First-principles data

monoclinic hafnium(IV) oxide, N-vacancy pair (N_{O}–V_{O}), on the O site with 4 Hf neighbours at a mean 2.20 Å and the O site with 4 Hf neighbours at a mean 2.20 Å, net spin 0 μB at charge -1 and 1 μB at charge -2, in a metastable form at charge -2
functional: HISS
remark: the pair isn't bound at some charges; the host also self-traps holes; such values missed their lab check
vertical optical emission energy, defect to valence band, charge -2 before capture: 5.54 eV

diamond cubic elemental silicon [Fd-3m], Au-Si pair (Au_{Si}–Si_{i}), net spin 1 μB at charge 0 and 0 μB at charge -1, in a metastable form at charge 0
functional: HSE
remark: it has rearranged away from the named sites; one charge is never the lowest (negative U); such energies were too low in their lab check
classical (Franck-Condon) emission energy for radiative electron capture at charge 0: 0.14 eV
vertical photoionisation energy for electron release from charge state -1: 0.86 eV
vertical optical emission energy, defect to valence band, charge -1 before capture: 0.28 eV
vertical hole photoionization energy of the defect in charge state 0: 1.00 eV

rutile titanium(IV) oxide, Ti-site Ir (Ir_{Ti}), net spin 2 μB at charge +1 and 1 μB at charge 0
functional: r²SCAN
remark: depends on the cell's size; such energies were too low in their lab check
classical (Franck-Condon) emission energy for radiative electron capture at charge +1: 0.63 eV
vertical photoionisation energy for electron release from charge state 0: 1.81 eV

3C-carborundum [F-43m], Si-site Ga (Ga_{Si}), net spin 1 μB at charge 0 and 0 μB at charge -1
functional: DD-r2SCAN
remark: such values missed their lab check
classical (Franck-Condon) emission energy for radiative electron capture at charge 0: 1.79 eV
vertical hole photoionization energy of the defect in charge state 0: 0.81 eV

α-aluminum(III) oxide, Pt in an interstitial position (Pt_{i}), net spin 1 μB at charge -1 and 0 μB at charge -2, in a metastable form at charge -2
functional: HSE
remark: one charge is never the lowest (negative U); such energies were too low in their lab check
classical (Franck-Condon) emission energy for radiative electron capture at charge -1: 0.53 eV
vertical photoionisation energy for electron release from charge state -2: 3.60 eV
vertical optical emission energy, defect to valence band, charge -2 before capture: 4.52 eV
vertical hole photoionization energy of the defect in charge state -1: 7.58 eV

wurtzite aluminium nitride, B-vacancy pair (B_{Al}–V_{N}), net spin 0 μB at charge +3 and 1 μB at charge +2
functional: HSE
remark: such energies were too low in their lab check
classical (Franck-Condon) emission energy for radiative electron capture at charge +3: 2.91 eV
vertical photoionisation energy for electron release from charge state +2: 5.54 eV
vertical optical emission energy, defect to valence band, charge +2 before capture: 0.05 eV
vertical hole photoionization energy of the defect in charge state +3: 2.69 eV

disilicon dinitride oxide [Cmc21], Si-site Cr (Cr_{Si}), net spin 1 μB at charge +1 and 2 μB at charge 0
functional: HSE
remark: such energies were too low in their lab check
classical (Franck-Condon) emission energy for radiative electron capture at charge +1: 4.97 eV
vertical hole photoionization energy of the defect in charge state +1: 1.63 eV

β-gallium sesquioxide, Zr-vacancy pair (Zr_{Ga}–V_{Ga}), on the Ga site with 4 O neighbours at a mean 1.84 Å and the Ga site with 4 O neighbours at a mean 1.84 Å, net spin 1 μB at charge -1 and 0 μB at charge -2, in a metastable form at charge -1
functional: DD-r2SCAN
remark: it has rearranged away from the named sites; one charge is never the lowest (negative U); such values missed their lab check
classical (Franck-Condon) emission energy for radiative electron capture at charge -1: 1.79 eV
vertical photoionisation energy for electron release from charge state -2: 4.61 eV

hexagonal lanthanum sesquioxide, La-site Sb (Sb_{La}), net spin 0 μB at charge 0 and 1 μB at charge -1
functional: r²SCAN
remark: one charge is never the lowest (negative U); the host also self-traps holes; such energies were too low in their lab check
vertical optical emission energy, defect to valence band, charge -1 before capture: 1.96 eV

quartz (silicon(IV) oxide) [P3221], F in an interstitial position (F_{i}), net spin 0 μB at charge +1 and 1 μB at charge 0, in a metastable form at charge 0
functional: r²SCAN
remark: the same atoms are lower as another defect; such energies were too low in their lab check
classical (Franck-Condon) emission energy for radiative electron capture at charge +1: 2.57 eV
vertical hole photoionization energy of the defect in charge state +1: 4.04 eV

monoclinic zirconium(IV) oxide [P21/c], O-site As (As_{O}), on the O site with 3 Zr neighbours at a mean 2.09 Å, net spin 1 μB at charge +6 and 0 μB at charge +5, in a metastable form at charge +6
functional: r²SCAN
remark: it has rearranged away from the named sites; one charge is never the lowest (negative U); an unsure charge correction; one charge would lose its carrier to a band; such energies were too low in their lab check
classical (Franck-Condon) emission energy for radiative electron capture at charge +6: 3.66 eV

cubic diamond (carbon), O substitutional (O_{C}), net spin 0 μB at charge +2 and 1 μB at charge +1
functional: r²SCAN
remark: one charge would lose its carrier to a band; such energies were too low in their lab check
classical (Franck-Condon) emission energy for radiative electron capture at charge +2: 3.86 eV
vertical hole photoionization energy of the defect in charge state +2: 0.49 eV

β-trisilicon tetranitride, Al-vacancy pair (Al_{Si}–V_{N}), on the N site with 3 Si neighbours at a mean 1.74 Å, net spin 1 μB at charge -1 and 0 μB at charge -2
functional: HSE
remark: the pair isn't bound at some charges; such energies were too low in their lab check
classical (Franck-Condon) emission energy for radiative electron capture at charge -1: 0.98 eV
vertical photoionisation energy for electron release from charge state -2: 2.76 eV
vertical optical emission energy, defect to valence band, charge -2 before capture: 3.01 eV
vertical hole photoionization energy of the defect in charge state -1: 4.79 eV

hafnium zirconate [Pc], Mg-H pair (Mg_{Hf}–H_{i}), net spin 1 μB at charge 0 and 0 μB at charge -1, in a metastable form at charge 0
functional: HISS
remark: one charge is never the lowest (negative U); such values missed their lab check
classical (Franck-Condon) emission energy for radiative electron capture at charge 0: 3.43 eV